First-principles data

Crystal & Case & Method & Remark & Result \\
\hline
substitutional fluorine impurity (F_O) in amorphous InGaZnO$_4$ prepared by melt quenching at 3 K/ps & - & r2SCAN & a learned potential made the glass; not checked against measurements & RMS deviation of the O vacancy filling reaction energy from its site average (source ½F$_2$, q = 0 unfilled and +1 filled, electron chemical potential at the CBM) 0.39 eV; RMS deviation of the O vacancy filling reaction energy from its site average (source ½F$_2$, q = +2 unfilled and +1 filled, electron chemical potential at the CBM) 0.65 eV \\
SiO$_2$(101) surface in the α-cristobalite phase with a silanol number of 4.9 OH/nm² (single silanols) & etch step (*CH2)(*O)2SiF + HF(g) + HF(g) → (*CH2)(*O)SiF2 + *OH + HF(g) (HF breaking the Si-O back bond, with a second HF as the proton's relay; CH2 in place of one of the site's O neighbours), 1.63 nm² cell & rev-vdW-DF2//r²SCAN+rVV10 & r2SCAN+rVV10 missed its lab check on barriers; a higher saddle may lie on the way & E$_{act}$ (adsorbed reactants → TS) 1.66 eV; relative TS energy (separated reactants = 0) 0.37 eV; backward activation energy E$_a$,b (adsorbed products as reference) 0.69 eV \\